DFT results

PBE gives ordered Ge1.5Si1.5N4 in P-6 (+1% biaxial strain in the (0001) plane) (remark: doubtful) a hole mass (harmonic mean over directions) of 2.854 m_e.